Simulation summary

A neutral N atom on Si's site in clean Si(001)-2×1 with +1.5% in-plane biaxial strain (2.44 nm² surface cell) was studied in HSE06-D3(BJ)//r2SCAN+rVV10 (remark: r2SCAN+rVV10 missed its lab check; includes a rearrangement of the surface; its electronic state is in doubt), where its segregation energy from the ninth atomic layer to the top atomic layer (negative if favourable) equals -2.34 eV, its segregation energy from the ninth atomic layer to the third atomic layer (between the dimer rows) (negative if favourable) equals 0.26 eV, its segregation energy from the ninth atomic layer to the third atomic layer (under a dimer row) (negative if favourable) equals -1.31 eV, its segregation energy from the ninth atomic layer to the fourth atomic layer (between the dimer rows) (negative if favourable) equals 0.18 eV, its segregation energy from the ninth atomic layer to the fourth atomic layer (under a dimer row) (negative if favourable) equals -1.50 eV and its segregation energy from the ninth atomic layer to the sixth atomic layer (negative if favourable) equals 0.21 eV.
A neutral Al atom on Si's site in clean Si(001)-2×1 with +3.0% in-plane biaxial strain (2.51 nm² surface cell) was studied in HSE06-D3(BJ)//r2SCAN+rVV10 (remark: r2SCAN+rVV10 missed its lab check; a bare dimer is flat rather than buckled in some state; a structure isn't fully relaxed; its electronic state is in doubt; on this stretched face a flat dimer may be lower; the reference has a trapped carrier, so it depends on that one's depth), where its segregation energy from the ninth atomic layer to the top atomic layer (negative if favourable) equals -1.39 eV, its segregation energy from the ninth atomic layer to the second atomic layer (negative if favourable) equals -0.85 eV, its segregation energy from the ninth atomic layer to the third atomic layer (between the dimer rows) (negative if favourable) equals -0.73 eV, its segregation energy from the ninth atomic layer to the fourth atomic layer (between the dimer rows) (negative if favourable) equals -0.49 eV and its segregation energy from the ninth atomic layer to the sixth atomic layer (negative if favourable) equals -0.20 eV.
A neutral Sn atom on Si's site in 3C-SiC(001)-2×1:H (1.52 nm² surface cell) was studied in rev-vdW-DF2//r2SCAN+rVV10 (remark: r2SCAN+rVV10 missed its lab check), where its segregation energy from the ninth atomic layer to the top atomic layer (negative if favourable) equals -1.42 eV, its segregation energy from the ninth atomic layer to the third atomic layer (between the dimer rows) (negative if favourable) equals -0.18 eV and its segregation energy from the ninth atomic layer to the third atomic layer (under a dimer row) (negative if favourable) equals -0.03 eV.
A neutral Bi atom on Ge's site in Cl-covered Ge(001)-2×1 (1.28 nm² cell) was studied in rev-vdW-DF2//r2SCAN+rVV10 (remark: r2SCAN+rVV10 missed its lab check; includes a rearrangement of the surface; other bonds change too; the dopant has lost some of that site's bonds), where its segregation energy from the ninth atomic layer to the top atomic layer (negative if favourable) equals -0.91 eV.